First-principles data

Calculations on CoCp(CO)2 adsorbed on Ge(100)-(2×1), with one Cl on each dimer atom (coverage 0.78 per nm², intact) with r²SCAN+rVV10 yield a deformation energy of the surface of 0.01 eV, a deformation energy of the adsorbate of 0.00 eV, an interaction energy of the deformed adsorbate and surface of -0.48 eV and a nonlocal dispersion term of the adsorption energy of -0.30 eV.

Calculations on the band of the rock of CH3 bonded to Si (the 2nd highest in wavenumber of 3 such; one mode per cell) at the reacting site after the step O-H* + SiMe3(NMe2) → O-SiMe2(NMe2)* + CH4 on a-SiO2 (4.1 OH/nm²) (1.5 nm² cell) with DFT-PBEsol (remark: not checked against measurements; one small patch, and a learned potential made the glass; the product may have lower forms; rough, from few k-points) yield an infrared intensity (per cell, summed over both in-plane directions) of 19 km/mol.

Calculations on wurtzite AlN with Er on 4.17% of the cation sites (stress-free, one quasi-random Al46Er2N48 cell) with DFT-PBEsol yield a static permittivity perpendicular to c (at fixed strain) of 8.55 and a static permittivity along c (at fixed strain) of 10.21.

Calculations on C replacing O adjacent to an O-site vacancy (CO–VO) in monoclinic ZrO2 in P21/c (charge -1, spin 1/2, on the O site with 4 Zr at a mean 2.21 Å and the O site with 3 Zr at a mean 2.09 Å, about C1 symmetry, nucleus: Zr with 6 O at 2.10 to 2.30 Å and 1 C at 2.19 Å, 6.19 Å from the atom with the most spin) with PBEsol on HSE06 geometries (remark: not checked against measurements) yield a quadrupole coupling eQVzz/h of ⁹¹Zr of -29.6 MHz.

With LAK on r²SCAN geometries, we obtain for a Zn atom (bonded to 4 O; 3.80 Å from the defect) at interstitial H (charge +1; as a hydroxyl; nearest metals Zn at 2.2 Å, Ga at 2.3 Å, In at 2.4 Å, In at 2.6 Å and Zn at 2.7 Å) in amorphous-phase InGaZnO4 (remark: such values missed their lab check; a learned potential made the glass) a quadrupole coupling C_Q of ⁶⁷Zn of -20.3 MHz.

With DFT-PBEsol, we obtain for the perovskite polymorph of NaTaO3 ((001) film at -2% biaxial strain, space group Pnma) (remark: not checked against measurements) a calculated band gap of 2.62 eV.

Calculations on an In atom (neighbours O at 2.06, 2.13, 2.14, 2.19, 2.26 and 2.53 Å; nearest metal Ga at 3.07 Å; 4.97 Å from the defect) at an O vacancy holding one H (charge 0; as H on metal; the missing O was bonded to 2 In and 2 Ga; nearest metals In at 1.7 Å, Zn at 1.8 Å, Ga at 2.2 Å, Ga at 3.2 Å and Ga at 3.6 Å) in amorphous oxide with a metal composition of In:Ga:Zn = 2:3:1 with DFT-r2SCAN (remark: not checked against measurements; a learned potential made the glass; it may ionize in a larger cell; this method's Ga and In couplings were 30 to 70% too small in two measured radicals; the isotropic part lacks core polarization; this form is never the stable one in HSE06) yield an isotropic ¹¹⁵In hyperfine coupling of 111 MHz, a principal ¹¹⁵In hyperfine value (smallest in size) of 109 MHz, a principal ¹¹⁵In hyperfine value (middle in size) of 110 MHz and a principal ¹¹⁵In hyperfine value (largest in size) of 114 MHz.

With DFT-r2SCAN, we obtain for an O atom (bonded to 2 In and 2 Zn at 2.02 to 2.25 Å) in amorphous oxide with a metal composition of In:Ga:Zn = 5:1:6 (defect-free, quenched sample 1) (remark: such values missed their lab check; a learned potential made the glass) a quadrupole coupling C_Q of ¹⁷O of -2.23 MHz and a field-gradient asymmetry η of 0.81.